[rev-vdW-DF2] bond-breaking step MoO2Cl2* → MoO2Cl* + Cl* on boron-precovered molybdenum (321), 16.2 B nm⁻², lateral cell area: 1.11 nm² (remark: this method missed its lab check on clean surfaces' barriers; it may split as it lands; the barrier may be far too high, as the path may not begin at the reactant's lowest pose; the search may have missed a lower arrangement of the layer): activation energy from the adsorbed reactant = 0.66 eV
[r2SCAN] InP (indium phosphide), P_In–Mg_In complex, charge -1, C1 symmetry, local vibrational mode: the 8th highest of 14 found about its light atoms, mostly of atoms other than the defect's P and Mg, in a phonon gap (remark: its lab check passed, but had no case like this; further local modes may be missing): ν_harm = 269 cm⁻¹
[DD-PBE0 on HSE06 geometries] GaN (gallium nitride), Mg_Ga–Cd_Ga complex, charge 0, spin 1, about Cs symmetry, nucleus: Ga with 4 N at 1.92 to 1.94 Å, 1.92 Å from the atom with the most spin, mean of 2 alike: ⁶⁹Ga nuclear quadrupole coupling eQV_zz/h = 7.76 MHz, Voronoi spin population of the atom = -0.005 electrons
[rev-vdW-DF2] CN on Al/Ru-terminated RuAl(110) (remark: this method missed its lab check): formation energy w.r.t. CH4(g) + NH3(g) + H2(g) = 1.73 eV
[r2SCAN on HSE06 geometries] wurtzite AlN [P63mc], Ge on Al's site next to interstitial N, charge +1, spin 1/2, about Cs symmetry, nucleus: N with 1 N at 1.34 Å, 1 Ge at 1.83 Å and 1 Al at 1.88 Å, part of the defect and with the most spin: e²Qq/h (¹⁴N) = -2.67 MHz, Voronoi spin population of the atom = 0.555 electrons
[HISS] H interstitial near the Si(001) interface with Si2N2O, 8.4 Å into Si from interface 1, 2 Si bonds at q = +1, 1 Si bonds at q = -1 (remark: one site in one model; the same calculation in HSE06 missed its lab check): defect level (+1/-1) above E_V of silicon = 1.11 eV
[LAK on r2SCAN geometries] non-crystalline Ga-Zn oxide of metal composition Ga:Zn = 1:1, O atom (bonded to 1 Ga and 3 Zn; 3.46 Å from the defect) at interstitial H (charge -1; as H on metal; nearest metals Zn at 1.7 Å, Ga at 1.8 Å, Zn at 2.6 Å, Ga at 2.7 Å and Zn at 2.7 Å) (remark: such values missed their lab check; a learned potential made the glass; usually not the lowest form at this charge; the sign means little, as η is near 1): C_Q(¹⁷O) = -2.70 MHz
[r2SCAN+rVV10//rev-vdW-DF2] reaction Al(C2H5)2(dmap)* → Al(C2H5)(dmap)* + C2H5* on Al-terminated NiAl(100), dmap: 1-dimethylamino-2-propoxide (remark: this method puts whole depositions too far uphill): reaction energy E_rxn, non-interacting separate adsorbates = -0.73 eV
[r2SCAN] a Si dangling bond (backed by three N) with added O near the interface of Si3N4 on the polar faces of GaN, 1.0 Å into the amorphous Si3N4 from interface 2, the N face, (000-1), of GaN against Si3N4 (remark: one site in one model; one charge is only metastable; a lower structure may be missing; the passivant also bonds to other atoms; the same calculation in HSE06 missed its lab check): 0/-1 CTL relative to the GaN VBM = 0.17 eV
[r2SCAN on HSE06 geometries] HfZrO4 [Pc], Zn on Hf's site, polar orthorhombic phase, Hf and Zr in alternate (001) planes, charge -1, spin 1/2, about C1 symmetry, nucleus: O with 2 Hf at 2.02 to 2.22 Å and 1 Zr at 2.17 Å, 2.59 Å from the atom with the most spin (remark: this charge is never the stable one): C_Q(¹⁷O) = 1.76 MHz, Voronoi spin population of the atom = 0.095 electrons
[r2SCAN] non-crystalline In-Zn oxide of metal composition In:Zn = 1:2, O atom (bonded to 1 In and 2 Zn; 2.90 Å from the defect) at an O vacancy with one H 2.6 Å away (charge -1; as H on metal; the missing O was bonded to 2 In and 1 Zn; the metals nearest to the vacant site are Zn at 1.7 Å, In at 1.7 Å, In at 1.9 Å, In at 3.2 Å and Zn at 3.7 Å) (remark: such values missed their lab check; a learned potential made the glass; metals trap two of the electrons, and in HSE06 such forms are almost never as stable as charge +1): C_Q(¹⁷O) = 3.18 MHz, asymmetry η_Q of the quadrupole coupling tensor = 0.54
[RPBE on rescaled r2SCAN geometries] intermetallic AuAl2 [Fm-3m], Br_i center, 1 bar Br2 atmosphere, in the absence of compound formation (remark: not checked against measurements; the lowest interstitial has a host atom off its site, which may take a high barrier to reach; in the undisturbed crystal it would dissolve less, bind to vacancies much more strongly and perhaps move faster): log10 of the bromine solubility (atoms per host atom) at 100 °C = -47.0, log10 of the bromine solubility (atoms per host atom) at 400 °C = -27.8, log10 of the bromine solubility (atoms per host atom) at 800 °C = -18.8
[optB88-vdW//rev-vdW-DF2] CH3Br on a tetragonal MoSi2(110) surface terminated by both Mo and Si atoms (remark: the same calculation in rev-vdW-DF2 missed its lab check on binding energies): ΔG_ads (harmonic approximation, 200 °C, 10 Pa) = 0.26 eV, ΔG_ads (harmonic approximation, 300 °C, 10 Pa) = 0.48 eV, ΔG_ads (harmonic approximation, 400 °C, 10 Pa) = 0.70 eV
[r2SCAN with a full core hole] a-InGaZnO (In:Ga:Zn = 1:2:1), O atom (neighbours Ga at 1.78 Å (which has 4 O), Ga at 1.80 Å (4 O); 3.77 Å from the defect) at an O vacancy (charge 0; the missing O was bonded to 1 In and 2 Ga; nearest metals Ga at 1.4 Å, Ga at 1.5 Å, In at 3.3 Å, In at 3.4 Å and Ga at 3.5 Å), 1 eV smearing, energy calibration from the experimental ZnO peak position (remark: such values missed their lab check; a learned potential made the glass; includes a lasting rearrangement of the glass): X-ray absorption onset E_onset at the O K edge (0.25 Mb criterion) = 531.76 eV, centroid energy of the O K-edge absorption spectrum between 528 and 548 eV = 538.67 eV, O K-edge XANES peak energy (peak 1 of 4) = 534.3 eV, energy of the 2nd of 4 peaks in the O K-edge XANES = 537.9 eV, O K-edge absorption peak energy (3rd of 4 peaks) = 544.5 eV, position of the 4th of 4 absorption peaks at the O K edge = 547.1 eV
[RPBE on r2SCAN geometries] RuSi (ruthenium silicide) [Pm-3m], migration of the Ta interstitial (remark: not checked against measurements): ΔE (true interstitial − most stable form, on a host atom's site) = 1.89 eV
[rev-vdW-DF2] reaction Co(tmeda)Cl2* → Co(tmeda)Cl* + Cl* on Si-terminated CoSi2(111) precovered with 8.1 Cl per nm², 1.49 nm² cell, tmeda: tetramethylethylenediamine (remark: this method missed its lab check on clean surfaces' barriers; the surface itself rearranges; the barrier may be far too high, as the path may not begin at the reactant's lowest pose; only an estimate, as no saddle converged): activation energy from the adsorbed reactant = 1.95 eV
[HSE06 on r2SCAN geometries] non-crystalline Ga-Zn oxide of metal composition Ga:Zn = 2:1, O atom (bonded to 1 Ga and 3 Zn; 3.72 Å from the defect) at interstitial H (charge +1; as a hydroxyl; nearest metals Ga at 2.4 Å, Ga at 2.4 Å, Ga at 2.6 Å, Ga at 2.9 Å and Ga at 2.9 Å) (remark: such values missed their lab check; a learned potential made the glass; includes a lasting rearrangement of the glass): C_Q(¹⁷O) = -1.82 MHz
[transition-state theory on RPBE//r2SCAN+rVV10] hydroxylated α-cristobalite SiO2(101) (single silanols, 4.9 OH/nm²), reaction Ga-O-H* + AlMe3 → Ga-O-AlMe2* + CH4 (next cycle's ligand exchange; following O-H* + GaMe3 → O-GaMe2* + CH4 and then O-GaMe2* + H2O → O-GaMe(OH)* + CH4 and then O-GaMe(OH)* + H2O → O-Ga(OH)2* + CH4; the grafted Ga is bonded to one O and one OH of the surface), lateral cell size 1.63 nm² (remark: r2SCAN+rVV10 missed its lab check on barriers; the starting surface has a lower form): log10 of the number of barrier crossings per second per free site from the gas at 1 Torr and 300 °C = -1.1, log10 of the number of barrier crossings per second per free site from the gas at 1 Torr and 400 °C = -1.0, log10(k_f/s⁻¹) at 100 °C starting from the adsorbed pre-reaction complex = 5.5, log10(k_f/s⁻¹) at 200 °C starting from the adsorbed pre-reaction complex = 7.1, log10(k_f/s⁻¹) at 300 °C starting from the adsorbed pre-reaction complex = 8.1, log10(k_f/s⁻¹) at 400 °C starting from the adsorbed pre-reaction complex = 8.8
[HSE06 (relaxed in HSE06)] F_i defect in amorphous In-Ga-Zn oxide, cation ratio In:Ga:Zn = 4:1:1, site where it relaxes to a fluoride ion in the -1 charge state, d(F–In) = 2.08, 2.16, 2.27 Å, E_F = E_C, μ_F = ½E(F2) (remark: a learned potential made the glass; not checked against measurements; one site in one model): defect formation energy E^f[X^q] for q = -1 = -2.86 eV
[PBEsol] Ca-substituted perovskite SrTiO3 (4 Ca on Sr sites per 8 formula units), (111) layer, ε_biaxial = -2%, one quasi-random configuration, SG P1, pseudocubic setting with a ≤ b ≤ c (remark: not checked against measurements): lattice parameter along the a axis = 3.817 angstrom, length of lattice vector b = 3.822 angstrom, c-axis length = 3.831 angstrom, V per formula unit = 55.85 Å3
[r2SCAN+rVV10] F-Si(111) surface with each top Si atom singly terminated, etch step (*Si)SiF3 + Cl2(g) → *SiCl + SiClF3(g) (Cl2 breaking the last Si-Si back bond; once the site has reacted with 2 F2), 1.15 nm² slab model (remark: an adsorbed atom starts beneath the surface; may include the relief of strain in an etched pit): length of the newly formed Si–Cl bond in the product = 2.11 angstrom
[r2SCAN on r2SCAN+rVV10 geometries] GeO2 glass, reaction Ge-O + HCl → Ge-Cl + H-O of one molecule with one Ge-O bond, attack on Ge bonded to 4 O, cleaving one 1.74 Å bond to O that bridges 2 Ge at 136°, site chosen for low product energy (remark: not checked against measurements; a learned potential made the glass): pre-reactive complex energy relative to the separated reactants (free molecule and empty glass) = -0.25 eV
[DD-RSH-CAM] GaAl7N8 (gallium aluminum nitride) [Cm], Pd_Ga center, ordered phase of the alloy: E_ZPL (electron capture, initial charge 0) = 3.04 eV, Franck–Condon relaxation energy on electron trapping by the 0 charge state = 0.59 eV, average phonon energy for electron capture in charge state 0 = 86 meV, Huang–Rhys factor (lower bound) for electron capture in the 0 charge state = 6.9, classical electron capture barrier for charge state 0 = 2.52 eV, E_em (radiative e⁻ capture, initial charge 0) = 2.44 eV
[PBEsol on r2SCAN geometries] IrSi [Pnma], Ir migration by the vacancy mechanism, self-diffusion, axes b < a < c, rich limits set by the pure elements or spontaneous vacancies, ignoring other compounds (remark: the same calculation in r2SCAN missed its lab check; an upper bound; diffusion in real samples may be far faster): diffusion activation energy at the equilibrium vacancy concentration under Ir-rich conditions = 4.81 eV, diffusion activation energy at the equilibrium vacancy concentration under Si-rich conditions = 3.35 eV